According to hybrid DFT (HSE06), (V_O + N) near the interface of amorphous SiO$_2$ with overlying monoclinic HfO$_2$(001) (0.6 Å into the amorphous SiO2 from interface 1) (remark: one site in one model; not checked against measurements) has a N binding energy at fixed charge state q = 0 (free-atom reference, positive = bound) of 4.71 eV, a N binding energy at fixed charge state q = -1 (free-atom reference, positive = bound) of 7.95 eV, a binding energy (positive if bound) relative to a free N atom (Fermi level at mid-gap of monoclinic HfO2) of 2.68 eV and a binding energy (positive if bound) relative to a free N atom (Fermi level at the CBM of monoclinic HfO2) of 7.95 eV.